Within M06-SX, CsRbNa4AsP in C2, No. 5 (remark: doubtful: it includes the strain energy of another functional's geometry) is found to have a mixing enthalpy with respect to Pmm2 CsRbNa4As2 and Pmm2 CsRbNa4P2 of -0.028 meV per atom.
Within HSE, Cs2Rb2Na8As3P in Fmm2, No. 42 is found to have a mixing enthalpy with respect to Pmm2 CsRbNa4As2 and Pmm2 CsRbNa4P2 of 0.335 meV per atom.